Computed values

Calculations on an O atom (bonded to 1 In and 2 Ga; 3.03 Å from the defect) at an O vacancy holding one H (charge -1; as H on metal; the missing O was bonded to 1 In and 2 Ga; nearest metals Ga at 1.3 Å, Ga at 2.0 Å, In at 2.2 Å, Ga at 3.5 Å and Ga at 3.6 Å) in amorphous ternary oxide containing indium and gallium in a mole ratio of 1 to 5 with HSE06 on r²SCAN geometries (remark: such values missed their lab check; a learned potential made the glass; metals trap two of the electrons, and in HSE06 such forms are almost never as stable as charge +1) yield a ¹⁷O NMR quadrupolar coupling parameter C_Q of 4.23 MHz.
Calculations on chd adsorbed on Ir(111) precovered with 2.5 Me-amd per nm² (1.61 nm² cell, Me-amd: N,N'-dimethylacetamidinate, chd: 1,3-cyclohexadiene) with rev-vdW-DF2 yield a total net Bader charge summed over the adsorbate atoms of -0.26 e, a ΔΦ_ads of -0.11 eV and a wavenumber of the stiffest harmonic adsorbate mode of 3056 cm^-1.
Calculations on monoclinic HfO2 of space group P21/c doped with Al at a 6.25% cation-site fraction and H at a 3.12% anion-site fraction (no applied stress, one SQS realization with cell contents Hf30Al2O62H2) with DFT (r2SCAN) yield an average clamped static dielectric constant of 17.3, a minimum principal value of the static relative permittivity tensor at fixed strain of 14.5, an ε_2^S (static, ε_1^S ≤ ε_2^S ≤ ε_3^S, principal values) of 17.7 and a largest principal static ε_r at constant strain of 19.6.
Calculations on an ordered monolayer of the carboxylic acid C12H25NO2 (R-COOH → RCOO* + H*, R = 11-aminoundecyl, H* on a surface anion) on clean GaN(10-10) (grafting density 4.06 molecules/nm², 2 per simulation cell) with rev-vdW-DF2 (remark: not checked against measurements) yield an energy of reaction per attached molecule starting from the unfunctionalised substrate and the gas (negative if downhill) of -3.98 eV and an area-normalized reaction energy with respect to the uncoated substrate and the vapor (negative values favorable) of -16.1 eV/nm².